With r2SCAN+rVV10, we obtain for the (11-20) surface of PbSnO3 (space group R-3) (8.2 Å film) an ionization energy of 6.43 eV.

Calculations on the (001) surface plane of TlI$_{3}$ (space group Pnma) (4.8 Å thick film) with HSE12 yield an ionization energy of 6.85 eV.

Calculations on the (100) surface plane of TlCuBiCl$_{6}$ (space group C2) (3.5 Å thick film) with r2SCAN+rVV10 yield an ionization energy of 6.85 eV.

With HSE06, we obtain for the (010) surface plane of CuAlSSe (space group Cc) (7.6 Å thick film) an ionization energy of 6.27 eV.

Calculations on a 2D sheet of InSe$_{3}$ (space group P1) (2 monolayers) with rVV10 (remark: doubtful) yield an ionization energy of 4.94 eV.

With r2SCAN, we obtain for the (11$\bar{2}$0) surface plane of hexagonal Gd$_{2}$O$_{2}$S (5.7 Å thick film) an ionization energy of 4.18 eV.

With HISS, we obtain for the (100) surface plane of MgZn$_{2}$S$_{2}$Te (space group Imm2) (6.0 Å thick film) an ionization energy of 5.93 eV.

Calculations on the (11-20) surface of ZnSe (space group R3m) (8.0 Å film) with PBEsol yield an ionization energy of 5.79 eV. Measurements on ZnSe (F-43m) find an ionisation energy of 6.7 eV (approximate value).

Calculations on the (010) surface of Rb2Pd3S4 (space group Fddd) (5.4 Å film) with HSE06 yield an ionization energy of 3.86 eV.

With HSE06, we obtain for the (010) surface plane of KNaZnO$_{2}$ (space group C2/c) (9.6 Å thick film) an ionization energy of 3.32 eV.

With HSE06, we obtain for the (11$\bar{2}$0) surface plane of AuCoO$_{2}$ (space group R$\bar{3}$m) (10.0 Å thick film) an ionization energy of 4.81 eV.

Calculations on a 2D sheet of ZrSn$_{2}$S$_{2}$Se$_{4}$ with PBEsol (remark: doubtful) yield an ionization energy of 5.93 eV.